First-principles data

r2SCAN+rVV10 gives PbNiF8 [R-3] a total magnetic moment per atom of 0.00 μB per atom.
DFT-r2SCAN gives Sr3MgGe2O8 [C2/c] a total magnetic moment per atom of 0.00 μB per atom.